First-principles data

r2SCAN gives the 193Ir Mössbauer effect in Ir2RhCo2 (P-3m1) an iridium quadrupole splitting Δ of 0.58 mm/s, a main component Vzz of the EFG tensor at Ir of 3.76 ×10²¹ V/m² and a η of the EFG at Ir of 0.00.
r2SCAN with spin–orbit coupling gives Mn2FeAl (Pmmm) a magnetocrystalline anisotropy coefficient of 0.36 MJ/m³ and an E_MCA of 0.039 meV per magnetic atom.
r2SCAN predicts that Li4Pu3TiS8 (C2/m) has a ΔHf of -1.80 eV per atom.
r2SCAN with HSE06 band edges gives a Sb atom occupying a Ge lattice site (Sb_Ge) in GeS2O6 (P2_1/c) (at the allowed chemical potentials that minimize its formation energy) a charge-state +1 formation energy (EF at the VB maximum) of -0.95 eV.
r2SCAN+rVV10 predicts that the 197Au Mössbauer effect in Bi2AuAgSr2 (P3m1) has a gold quadrupole splitting Δ of 3.05 mm/s, a main component Vzz of the EFG tensor at Au of 28.8 ×10²¹ V/m² and a η of the EFG at Au of 0.00.
r2SCAN with HSE06 band edges predicts that a Cr atom occupying a Ti lattice site (Cr_Ti) in TiGeO4 (P2_1/c) has a classical electron capture barrier ΔEb (initial charge 0) of 0.27 eV.
r2SCAN predicts that the 193Ir Mössbauer effect in CuIrLa2 (P4/mmm) has an iridium quadrupole splitting Δ of -0.34 mm/s, a main component Vzz of the EFG tensor at Ir of -2.20 ×10²¹ V/m² and a η of the EFG at Ir of 0.00.
r2SCAN predicts that the 197Au Mössbauer effect in Au2Ca6P (P2_1/c) has a gold quadrupole splitting Δ of 1.76 mm/s, a main component Vzz of the EFG tensor at Au of 15.9 ×10²¹ V/m² and a η of the EFG at Au of 0.50.
HSE06 predicts that H vacancy in C16H17N3O4 (P-1) (site 2i at 0.19 0.44 0.7) has an E(0/+) - E_VBM of 0.84 eV and an E_CBM - E(0/+) of 1.76 eV.
r2SCANh gives hcp dysprosium a lattice parameter along the a axis of 3.609 Å and a cell length c of 5.790 Å. In the lab, it shows a = 3.591, c = 5.65 Å (hcp (α), 297 K).
r2SCAN predicts that a neutral missing Sc atom (v_Sc) in ZnPdSc (Cmcm) (Sc-rich limit) (remark: ends as Zn on Sc's site beside a vacancy of Zn) has an E_form of 2.78 eV.
r2SCAN predicts that PtLa8Ge5 (I-4) has a main component Vzz of the EFG tensor at Pt of -59.9 ×10²¹ V/m² and a η of the EFG at Pt of 0.00.